Q: What does DFT-PBEsol give for a (0001) slab of Hg3Eu (about 8 Å thick, with cadmium in place of the outermost europium)?
A: The net magnetic moment is 0.63 μB per atom.

Task: estimate the DFT-r2SCAN result for a (0001) film of Ba2NiF6 (about 9 Å thick (on the ordered crystal's own axes), with Sr for the outermost Ba).
Answer: net magnetic moment 0.22 μB per atom

Q: What does DFT-r2SCAN give for RbNiInCl6 (space group P312)?
A: The net magnetic moment is 0.22 μB per atom.

Task: estimate the DFT-PBEsol result for a (100)-oriented surface of VOF (space group Pnma) (10.5-Å-thick slab).
Answer: net magnetic moment 0.67 μB per atom

Task: estimate the DFT-r2SCAN result for Mn2Co8AlIn5 (space group P2/m).
Answer: net magnetic moment 0.89 μB per atom

Q: What does DFT (LDA) give for L21 AlCo2Zr?
A: The net magnetic moment is 0.22 μB per atom.
In the lab, it shows a saturation moment per atom of 0.152 μB (L2_1).

Task: estimate the DFT-HSE06 result for V2Cr2GaSe8 (space group Imm2).
Answer: net magnetic moment 0.69 μB per atom

Q: What does DFT-HSE06 give for a (100)-oriented surface of Fe2B (space group I4/mcm) (5.0-Å-thick slab)?
A: The net magnetic moment is 1.73 μB per atom.

Task: estimate the DFT-PBEsol result for a (11-20)-oriented surface of NiGeO3 (space group R-3) (7.4-Å-thick slab).
Answer: net magnetic moment 0.40 μB per atom

Task: estimate the BEEF-vdW result for BaSrRu2Ir2O12 (space group C2).
Answer: net magnetic moment 0.11 μB per atom

Task: estimate the DFT-r2SCAN result for Co3MoGe4 (space group R3).
Answer: net magnetic moment 0.37 μB per atom

Task: estimate the DFT-r2SCAN result for AuCo4Sc (space group F-43m).
Answer: net magnetic moment 1.04 μB per atom

Task: estimate the DFT-r2SCAN result for V2NiPt3Si6 (space group Fmm2).
Answer: net magnetic moment 0.16 μB per atom

Q: What does DFT-HSE06 give for a (110)-oriented surface of Co2RhFe3 (space group P4/mmm) (6.0-Å-thick slab)?
A: The net magnetic moment is 2.41 μB per atom.

Q: What does DFT-r2SCAN give for Co3PdNi (space group Cmcm)?
A: The net magnetic moment is 1.30 μB per atom.

Task: estimate the DFT-HSE06 result for a (10-10)-oriented surface of Fe3Zr2Si (space group P63/mmc) (8.5-Å-thick slab).
Answer: net magnetic moment 1.11 μB per atom

Q: What does r²SCAN+rVV10 give for a (100)-oriented surface of Hg5Mn2 (space group P4/mbm) (4.9-Å-thick slab)?
A: The net magnetic moment is 1.29 μB per atom.

Q: What does DFT-HSE06 give for a (100)-oriented surface of NiCoRu (space group C2/m) (15.7-Å-thick slab)?
A: The net magnetic moment is 1.54 μB per atom.

Task: estimate the DFT-HSE06 result for a (010) slab of Ni3Pt3Co (thickness ≈ 7 Å, indices referred to the ordered cell, Ru substituted for the outermost Pt).
Answer: net magnetic moment 1.03 μB per atom

Task: estimate the BLYP result for Ni5Pd2Co2 (space group C2/m).
Answer: net magnetic moment 0.82 μB per atom

Task: estimate the DFT-PBEsol result for Ru4Mn2SbAs (space group P4/mmm).
Answer: net magnetic moment 1.00 μB per atom

Q: What does DFT-r2SCAN give for Cu4MnSe4 (space group I-42m)?
A: The net magnetic moment is 0.36 μB per atom.

Q: What does DFT-HSE06 give for VTiNb2S2O6 (space group Amm2)?
A: The net magnetic moment is 0.18 μB per atom.

Q: What does vdW-DF-C09 give for the (110) surface of MoMn2Al (space group P4/mmm) (6.2 Å film) (remark: doubtful)?
A: The net magnetic moment is 0.63 μB per atom.